Within PBEsol on HSE06 geometries, the point defect $\mathrm{Co_{Ga}}$ in wurtzite GaN (P6$_{3}$mc, hexagonal) (charge +1, spin 5/2, about C3v symmetry, nucleus: Ga with 4 N at 1.93 to 1.99 Å, 3.19 Å from the atom with the most spin, mean of 3 alike) (remark: the isotropic part lacks core polarization) is found to have a Fermi contact term for ⁶⁹Ga of -1.53 MHz and an axial hyperfine coupling constant b of ⁶⁹Ga (with A∥ = a + 2b) of 2.05 MHz. The ($\mathrm{Mg_{Ga}}$–$\mathrm{Zn_{Ga}}$) defect complex in monoclinic Ga$_{2}$O$_{3}$ (charge 0, spin 1, on the Ga site with 4 O at a mean 1.84 Å and the Ga site with 6 O at a mean 2.00 Å, about C1 symmetry, nucleus: Ga with 4 O at 1.81 to 1.89 Å, 1.89 Å from the atom with the most spin) was studied in r2SCAN on HSE06 geometries (remark: the ground state is unsure; the isotropic part lacks core polarization; in a test radical the isotropic part was over 25% off the all-electron value), where its Fermi contact term for ⁶⁹Ga equals -38.1 MHz and its axial hyperfine coupling constant b of ⁶⁹Ga (with A∥ = a + 2b) equals -0.68 MHz. Within PBEsol on HSE06 geometries, the point defect $\mathrm{Pt_{Ga}}$ in ZB GaAs (charge -2, spin 1/2, about Cs symmetry, nucleus: Ga with 4 As at 2.42 to 2.47 Å, 3.89 Å from the atom with the most spin) (remark: the isotropic part lacks core polarization) is found to have a Fermi contact term for ⁶⁹Ga of 105 MHz and an axial hyperfine coupling constant b of ⁶⁹Ga (with A∥ = a + 2b) of 3.88 MHz. N on P's site next to O on P's site in zinc-blende GaP (F-43m) (charge 0, spin 1/2, about Cs symmetry, nucleus: Ga with 4 P at 2.36 Å, 3.89 Å from the atom with the most spin, mean of 2 alike) was studied in HSE06 hybrid DFT (remark: the isotropic part lacks core polarization), where its Fermi contact term for ⁶⁹Ga equals 78.2 MHz and its axial hyperfine coupling constant b of ⁶⁹Ga (with A∥ = a + 2b) equals 4.60 MHz. The ($\mathrm{Ga_{Al}}$–$\mathrm{V_{O}}$) defect complex in corundum (Al$_{2}$O$_{3}$) (charge -1, spin 1/2, about C1 symmetry, nucleus: Ga with 3 O at 1.99 to 2.21 Å, part of the defect and with the most spin) was studied in DD-PBE0 on HSE06 geometries (remark: the isotropic part lacks core polarization), where its Fermi contact term for ⁶⁹Ga equals 589 MHz and its axial hyperfine coupling constant b of ⁶⁹Ga (with A∥ = a + 2b) equals 116 MHz.